Simulation summary

α-alumina, gallium substitutional on aluminum neighboring a gallium substitutional on aluminum (Ga_Al–Ga_Al), charge -1, spin 1/2, about C1 symmetry, nucleus: O with 3 Al at 1.81 to 1.93 Å, 2.27 Å from the atom with the most spin by r2SCAN on HSE06 geometries (remark: this charge is never the stable one; in a test radical the isotropic part was over 25% off the all-electron value) → ¹⁷O isotropic hyperfine coupling constant -59.5 MHz, electron–nuclear dipolar coupling constant T for ¹⁷O (A∥ = A_iso + 2T) -5.60 MHz
(100)-oriented HfF4 surface, reaction Hf(THF)* + THF(g) → Hf(THF)2* at a top Hf atom (originally bonded to 6 F), 1.52 nm² cell by HSE06-D3(BJ)//r2SCAN+rVV10 (remark: not checked against measurements) → ΔE_uptake of the ligand -0.84 eV
aluminum nitride, titanium substitutional on aluminum neighboring a sulfur substitutional on nitrogen (Ti_Al–S_N), charge 0, spin 1, about C3v symmetry, nucleus: Al with 4 N at 1.84 to 1.91 Å, 3.19 Å from the atom with the most spin, mean of 6 alike by DFT-HSE06 → ²⁷Al nuclear quadrupole coupling constant (NQCC) -4.10 MHz, quadrupolar asymmetry parameter ηQ 0.86, ∫(ρ↑ − ρ↓) dV over the atom's Voronoi cell 0.011 electrons, PAW-sphere s spin population of the atom 0.001 electrons, p-orbital spin population in the atom's PAW sphere 0.001 electrons, d contribution to the site's PAW-sphere spin magnetisation 0.001 electrons
O vacancy near the interface of SiO2 on Si0.75Ge0.25(001) strained to Si, 0.1 Å into the amorphous SiO2 from interface 1, total charge 0, reaction: Si-Si + NH3 → Si-NH2 + H-Si by DFT-r2SCAN (remark: one path at one site in one model; the bonds that change differ from those named; only H's modes are counted, with one too many at the saddle; not checked against measurements) → zero-point energy of the transition state minus that of the reactant state, with hydrogen -0.090 eV, zero-point vibrational energy (ZPVE) correction to the forward barrier height, deuterium case -0.064 eV, ZPE correction to the reverse activation energy (H) 0.018 eV, ΔZPE of the reverse barrier with deuterium 0.013 eV, ZPE correction to the reaction energy (H) -0.108 eV, zero-point vibrational energy (ZPVE) correction to the energy of reaction, deuterium case -0.076 eV
A-lanthanum oxide, zirconium substitutional on lanthanum neighboring a fluorine substitutional on oxygen (Zr_La–F_O), charge +1, spin 1/2, on the O site with 6 La at a mean 2.73 Å, about C1 symmetry, nucleus: Zr with 5 O at 2.06 to 2.16 Å, part of the defect and with the most spin by r2SCAN on HSE06 geometries (remark: hardly checked against measurements for such a metal; much of the isotropic part may be the PAW potential's error; the isotropic part is numerically unsure by about 3 MHz; the orbital term is left out, and may be large; the isotropic part lacks core polarization; in a test radical the isotropic part was over 25% off the all-electron value) → ⁹¹Zr Fermi contact term A_iso -51.5 MHz
Ge-Ge bond-breaking attack of HF2⁻(aq) on the Ge(GeH3)(OH)2-GeH3 cluster model of germanium, 4 further explicit waters, etchant at 1 mol/L, an alternative to the lowest path found, direct path with no adduct by ωB97M-V/SMD//B3LYP-D4 (remark: this method missed its lab check; ωB97M-V's barriers for Ge and SiGe are far above those from measured etch rates) → Gibbs energy of activation at 25 °C taken as the largest increase from the reactants or any preceding minimum 118.1 kJ/mol
initially clean (100) surface of cubic TaN after 1.3 N per nm² were each replaced by 2 O, removal of one surface atom as TaO2(g), 0.77 nm² cell by rev-vdW-DF2//r2SCAN+rVV10 (remark: not checked against measurements; a rebuilt layer, which a real surface needn't reach; an upper bound; r2SCAN+rVV10's magnetism here may be an artefact; the starting surface has a lower form) → lowest removal energy found among the sites, with any ligands supplied by the surface 9.55 eV
intermediate complex in the ligand exchange AlF3 + In(CH3)3 → Al(CH3)F2 + In(CH3)2F in the gas phase, singlet, with both the old and the new bonds by ωB97X-D3(BJ) → In-F bond distance (bond that forms during the reaction) 2.22 Å, MBO(In–F) for the bond formed during the reaction 0.23
amorphous Ga-Zn mixed oxide with a molar Ga-to-Zn ratio of 2:1, O atom (bonded to 1 Ga and 2 Zn at 1.86 to 2.00 Å), defect-free, quenched sample 7 by LAK on r2SCAN geometries (remark: such values missed their lab check; a learned potential made the glass) → ¹⁷O quadrupole coupling constant (C_Q) -3.25 MHz
CH3OH adsorbed on Mo(110) precovered with 12.5 CO per nm², 1.12 nm² cell by rev-vdW-DF2 (remark: this method missed its lab check on clean surfaces) → E_ads (negative if bound) -0.50 eV, weakening of adsorption relative to the clean surface (positive if weaker) 0.34 eV
amorphous In-Ga-Zn oxide (In:Ga:Zn = 2:1:3), Zn atom (bonded to 4 O; 3.65 Å from the defect) at an O vacancy holding one H (charge +1; as H on metal; the missing O was bonded to 1 In and 2 Zn; nearest metals Zn at 1.8 Å, In at 2.0 Å, Zn at 2.6 Å, Zn at 3.4 Å and Zn at 3.4 Å) by LAK on r2SCAN geometries (remark: such values missed their lab check; a learned potential made the glass) → electric quadrupole interaction constant C_Q(⁶⁷Zn) -23.3 MHz
gas-phase proton-transfer reaction Sn(OH)3Cl + H2O → Sn(OH)4 + HCl by r2SCAN-D4//ωB97X-D3(BJ) (remark: the same calculation in ωB97M-V missed its lab check on activation energies; the saddle lies below the separated products) → enthalpic barrier at 298 K from infinitely separated reactants along the singlet reaction path 19.3 kJ/mol
amorphous In-Zn mixed oxide with a molar In-to-Zn ratio of 2:1, In atom (bonded to 6 O; 3.96 Å from the defect) at an O vacancy (charge +2; the missing O was bonded to 3 In; nearest metals In at 2.1 Å, In at 2.5 Å, In at 2.8 Å, Zn at 3.0 Å and Zn at 3.3 Å) by DFT-r2SCAN (remark: not checked against measurements; a learned potential made the glass; includes a lasting rearrangement of the glass; without the cell's charged background, about 0.2 eV higher per unit of positive charge; with the core hole its sign may differ) → initial-state indium 1s core-electron binding energy minus its mean value in the film without defects 0.39 eV, defect-induced initial-state shift in the In 1s binding energy of the same atom 0.04 eV
wurtzite-type AlN with yttrium substituted on 33.3% of the cation sites, (0001) film at -3% biaxial strain, one quasi-random Al32Y16N48 cell, uniform polarization reversal through the layered hexagonal structure by r2SCAN+rVV10 (remark: not checked against measurements) → activation barrier for ferroelectric switching 476.0 meV per formula unit, ΔE between final and initial polarization states, E_final − E_initial, with dopants kept on their original sites 4.4 meV per formula unit
fluorinated m-HfO2(-111) (18.3 F/nm²), recoil ejection of HfF from the surface, kick 25° from the outward normal at a random open azimuth to the group HfF as a whole, which has 3 Hf-O and 4 Hf-F bonds to the surface and whose Hf lies 1.78 Å below the highest atom, 1.31 nm² cell at 0 K by r2SCAN+rVV10 on r2SCAN geometries (remark: not checked against measurements) → energy cost of removing a neutral HfF group with both fragment and surface held rigid 20.67 eV
bare Rh(111), band of the bend of SiH bonded to three Rh (2 modes per cell) at the reacting site after the step SiH2Cl* → SiH2* + Cl* (earlier: SiH2Cl2 dissociates at its bond to Cl), 1.0 nm² cell by r2SCAN+rVV10 (remark: such values missed their lab check in r2SCAN+rVV10; the product may have lower forms) → intensity-weighted centroid of the harmonic frequencies 499 cm⁻¹, harmonic wavenumber ν̃ of the deuterated analogue (D instead of H) 363 cm⁻¹